Q: What does transition-state theory on rev-vdW-DF2//r²SCAN+rVV10 give for the reaction O-AlMe(OiPr)* + N2O → O-Al(OMe)(OiPr)* + N2 (oxidant's insertion; following O-H* + AlMe2(OiPr) → O-AlMe(OiPr)* + CH4; the grafted Al is bonded to one O and one OH of the surface) on low-cristobalite SiO₂(101) carrying 4.9 single (Q³) SiOH groups per 100 Å² (lateral cell size 1.63 nm²) (remark: not checked against measurements)?
A: The log10 of the reaction rate per free site (s⁻¹) from the gas phase at 1 Torr and 100 °C is -16.1, the log10 of the reaction rate per free site (s⁻¹) from the gas phase at 1 Torr and 200 °C is -12.2, the log10 of the reaction rate per free site (s⁻¹) from the gas phase at 1 Torr and 300 °C is -9.5, the log10 of the reaction rate per free site (s⁻¹) from the gas phase at 1 Torr and 400 °C is -7.7, the base-10 logarithm of the forward reaction rate constant (s⁻¹) from the adsorbed complex at 100 °C is -9.2 and the base-10 logarithm of the forward reaction rate constant (s⁻¹) from the adsorbed complex at 200 °C is -4.7.